First-principles data

α-tungsten(VI) oxide(100) surface (space group #130), 7.9 Å film / r²SCAN / conduction band minimum below the vacuum level: 6.94 eV; vs lab value: WO3 (P21/c): electron affinity = 6.4 eV
L12 PdFe3(111) surface, 8.6 Å film / GGA-PBE (remark: doubtful: differences from other cells or methods may come from unequal k-meshes, smearings or other settings) / highest spin moment of any atom: 2.906 μ_B
orthorhombic Hg2Y2Cs2SeS5 (space group #38) / GGA-PBEsol / calculated energy gap: 1.79 eV
NiGaS2BrCl, sheet / HSE (remark: doubtful: a missing or small moment may come from starting with too little spin, or none) / net spin moment: 0.00 μB per atom